Calculated properties

Task: estimate the GGA-PBE result for tetragonal Mn₂Au [I4/mmm, #139] (remark: not the ground state).
Answer: a-axis length 2.867 Å, length of lattice vector c 11.20 Å, volumetric mass density 11.07 g/cc and average nearest-neighbor distance 2.713 Å
Experiment gives it a = 3.35 Å (MoSi2 type).